Computed values

OH-terminated amorphous SiO2 (4.1 OH nm⁻²), reaction O-H* + SiH3(NiPr2) → O-SiH2(NiPr2)* + H2 (SiH3(NiPr2) = (diisopropylamino)silane), 1.45 nm² cell by ωB97M-V//r2SCAN+rVV10 (remark: r2SCAN+rVV10 missed its lab check on barriers; one patch of a glass that a learned potential made; the adsorbed and transition states count from slightly different forms of the surface; the slab has a lower form) => transition-state energy relative to the adsorbed state 1.67 eV